Computed values

At the the study of a defect (r2SCAN, against HSE06's band edges) level, interstitial P in InGa3O6 [P-1] shows a defect's formation energy in mid-gap, under the growth that favours it of -0.25 eV and an interstitial's formation energy in mid-gap, from its element of -1.59 eV.

At the the study of a defect (r2SCAN+rVV10, against HSE06's band edges) level, the point defect Ge(Se) in triclinic Sb₁₆Se₂₁S₃ [#2] shows a defect's formation energy in mid-gap, under the growth that favours it of 1.27 eV.

At the the study of a defect (r2SCAN+rVV10, against HSE06's band edges) level, interstitial C in CuAu-ordered InGaSb2 [P-4m2] shows a defect's formation energy in mid-gap, under the growth that favours it of 4.25 eV and an interstitial's formation energy in mid-gap, from its element of 4.25 eV.

At the the study of a defect (r2SCAN, against HSE06's band edges) level, the point defect Fᵢ in monoclinic copper germanium sulfide shows a defect's formation energy in mid-gap, under the growth that favours it of 1.44 eV and an interstitial's formation energy in mid-gap, from its element of -1.84 eV.

According to the study of a defect (r2SCAN, against HSE06's band edges), Si on Bi's site in Bi2O2S [Pnnm] has a defect's formation energy in mid-gap, under the growth that favours it of 1.92 eV.

According to the study of a defect (r2SCAN, against HSE06's band edges), the point defect Sbᵢ in alpha-stannous tungstate has a defect's formation energy in mid-gap, under the growth that favours it of 1.18 eV and an interstitial's formation energy in mid-gap, from its element of 1.14 eV.

At the the study of a defect (r2SCAN, against HSE06's band edges, with one trapped carrier's self-interaction removed) level, the point defect Cu(Al) in tetragonal Ga₃AlP₄ [#121] shows a defect's formation energy in mid-gap, under the growth that favours it of 1.00 eV and a defect's formation energy in mid-gap on its cheapest site, under the growth that favours it of 1.00 eV.

At the the study of a defect (r2SCAN, against HSE06's band edges) level, the point defect Hᵢ in monoclinic Li₃TcN₃ [#14] shows a defect's formation energy in mid-gap, under the growth that favours it of 0.71 eV and a formation energy of interstitial H⁺ at the valence-band top of -0.44 eV.